When the (110) surface of Bi2Ir2O7 in Fd-3m is calculated with DFT-r2SCAN, the work function φ is 4.58 eV.
We ran DFT-r2SCAN on the orthorhombic HfCoGe(210) surface in Pnma and found that its work function φ is 4.36 eV.
We ran DFT-r2SCAN on the orthorhombic BiReO4(111) surface in Cmcm and found that its work function φ is 4.50 eV.
When the rhombohedral PbTiS2(01-12) surface in R-3m is calculated with DFT-r2SCAN, the work function φ is 4.58 eV.
When the (001) surface of Ac3Zn2Si4 in C2/m is calculated with r²SCAN+rVV10, the work function φ is 3.69 eV.
We ran DFT-r2SCAN on the monoclinic Sc3ZrN3(102) surface in C2/m and found that its work function φ is 2.60 eV.
When the trigonal Ti3NbAl2(01-12) surface in P-3m1 is calculated with r²SCAN+rVV10, the work function φ is 4.05 eV.
We ran r²SCAN+rVV10 on the CsCl-type CaTl(211) surface and found that its work function φ is 3.17 eV.
When the orthorhombic TiTcB2(201) surface in Pnma is calculated with DFT-r2SCAN, the work function φ is 4.38 eV.
We ran r²SCAN+rVV10 on the hexagonal HfSe(0001) surface in P-6m2 and found that its work function φ is 4.95 eV.
When the (111) surface of Rh2FeAl in Fm-3m is calculated with DFT-r2SCAN, the work function φ is 4.08 eV.
When the hexagonal V2IrC(10-10) surface in P6_3/mmc is calculated with DFT-r2SCAN, the work function φ is 4.79 eV.
When the orthorhombic Sc3Zn2Al(131) surface in Cmmm is calculated with r²SCAN+rVV10, the work function φ is 3.95 eV.
When the (11-2) surface of Zr2RhCu in P21/m is calculated with r²SCAN+rVV10, the work function φ is 3.95 eV.
When the cubic OsAl(111) surface in Pm-3m is calculated with DFT-PBEsol, the work function φ is 4.86 eV.
When the (001) surface of Hf2TiC2 in C2/m is calculated with DFT-r2SCAN, the work function φ is 2.81 eV.
When the monoclinic KNb5Te8(20-1) surface in C2/m is calculated with r²SCAN+rVV10, the work function φ is 3.21 eV.
We ran DFT-r2SCAN on the tetragonal Rb4BaF5(310) surface in I4/m and found that its work function φ is 1.86 eV.
When the orthorhombic BaIrIn6(121) surface in Immm is calculated with DFT-r2SCAN, the work function φ is 3.66 eV.
We ran DFT-r2SCAN on the orthorhombic YRh3Si2(011) surface in Imma and found that its work function φ is 3.11 eV.
When the tetragonal Ir2InB2(103) surface in I4/mmm is calculated with DFT-r2SCAN, the work function φ is 4.94 eV.
When the monoclinic La2RhAu(11-2) surface in P2_1/m is calculated with DFT-r2SCAN, the work function φ is 2.96 eV.
We ran DFT-r2SCAN on the orthorhombic V2B3(170) surface in Cmcm and found that its work function φ is 4.70 eV.
When the (21-30) surface of Lu2CoAl3 in P63/mmc is calculated with DFT-r2SCAN, the work function φ is 3.63 eV.
When the tetragonal HfTi4Bi4(310) surface in I4/m is calculated with DFT-PBEsol, the work function φ is 4.15 eV.
We ran DFT-r2SCAN on the (211) surface of Th2In in I4/mcm and found that its work function φ is 3.56 eV.
When the (02-27) surface of Fe6Co in R-3m is calculated with DFT-r2SCAN, the work function φ is 3.73 eV.
We ran DFT-r2SCAN on the (301) surface of YNi4Ge2 in P42/mnm (no spin) and found that its work function φ is 3.99 eV.
When the orthorhombic Fe2NiB(031) surface in Pnma is calculated with DFT-r2SCAN, the work function φ is 4.84 eV.
When the hexagonal IrSb(20-21) surface in P6_3/mmc is calculated with DFT-r2SCAN, the work function φ is 4.65 eV.
When the (110) surface of Pd6Si in Cmcm is calculated with DFT-r2SCAN, the work function φ is 4.74 eV.
When the tetragonal MnGaAl2(111) surface in P4_2/mnm is calculated with DFT-r2SCAN, the work function φ is 4.30 eV.